First-principles data

## TaTiO₄ [I4₁md]
HSE03 results
maximum spin magnetic moment on a single atom: 0.670 Bohr magnetons